{"compound": "BaFe4Sb12", "space_group": "Im-3, no. 204", "method": "r2SCAN", "net magnetic moment [μB per atom]": 0.0}
{"compound": "FePt2", "space_group": "I41/amd", "method": "r2SCAN", "net magnetic moment [μB per atom]": 1.3}
{"compound": "CoCuSc4", "space_group": "P4/mmm, no. 123", "method": "r2SCAN", "net magnetic moment [μB per atom]": 0.0}
{"compound": "trigonal weberite CrF7MnNa2", "method": "r2SCAN+U", "net magnetic moment [μB per atom]": 0.2}